monoclinic hafnium(IV) oxide, Hf-site Lu paired with an interstitial Cu atom (Lu_Hf–Cu_i), charge +1, spin 1/2, about C1 symmetry, nucleus: O with 1 Cu at 1.91 Å, 2 Hf at 2.11 to 2.18 Å and 1 Lu at 2.25 Å, 1.91 Å from the atom with the most spin | HSE06 | principal ¹⁷O hyperfine value (smallest in size): -23.0 MHz | principal ¹⁷O hyperfine value (middle in size): -23.2 MHz | principal ¹⁷O hyperfine value (largest in size): -72.3 MHz | core-polarization part of the isotropic ¹⁷O hyperfine coupling: 13.0 MHz
alpha-Al2O3 [R-3c], N on O's site next to Si on Al's site, charge +1, spin 1/2, about C1 symmetry, nucleus: O with 1 Si at 1.86 Å and 3 Al at 1.89 to 2.01 Å, 2.56 Å from the atom with the most spin | HSE06 | principal ¹⁷O hyperfine value (smallest in size): -2.19 MHz | principal ¹⁷O hyperfine value (middle in size): -2.22 MHz | principal ¹⁷O hyperfine value (largest in size): -19.6 MHz | core-polarization part of the isotropic ¹⁷O hyperfine coupling: 4.42 MHz
monoclinic ZrO2 [P21/c], N on O's site next to N on O's site, charge -1, spin 1/2, on the O site with 4 Zr at a mean 2.21 Å and the O site with 4 Zr at a mean 2.21 Å, about Ci symmetry, nucleus: O with 3 Zr at 2.04 to 2.13 Å, 2.97 Å from the atom with the most spin, mean of 2 alike | HSE06 (remark: this charge is never the stable one) | principal ¹⁷O hyperfine value (smallest in size): -1.82 MHz | principal ¹⁷O hyperfine value (middle in size): -2.03 MHz | principal ¹⁷O hyperfine value (largest in size): -5.71 MHz | core-polarization part of the isotropic ¹⁷O hyperfine coupling: 0.86 MHz
β-gallium sesquioxide [C2/m, #12], Ga-site Os (OsGa), charge +1, spin 1, on the Ga site with 6 O at a mean 2.00 Å, about Cs symmetry, nucleus: O with 3 Ga at 1.90 to 2.17 Å and 1 Os at 1.98 Å, 1.98 Å from the atom with the most spin | HSE06 | principal ¹⁷O hyperfine value (smallest in size): -3.03 MHz | principal ¹⁷O hyperfine value (middle in size): -4.91 MHz | principal ¹⁷O hyperfine value (largest in size): 6.38 MHz | core-polarization part of the isotropic ¹⁷O hyperfine coupling: 3.21 MHz
HfZrO4 [Pc], W on Hf's site next to Y on Hf's site, polar orthorhombic phase, Hf and Zr in alternate (001) planes, charge -1, spin 1, about C1 symmetry, nucleus: O with 1 W at 2.04 Å, 1 Hf at 2.13 Å and 1 Zr at 2.15 Å, 2.04 Å from the atom with the most spin | HSE06 | principal ¹⁷O hyperfine value (smallest in size): 0.83 MHz | principal ¹⁷O hyperfine value (middle in size): -1.58 MHz | principal ¹⁷O hyperfine value (largest in size): 6.86 MHz | core-polarization part of the isotropic ¹⁷O hyperfine coupling: 1.97 MHz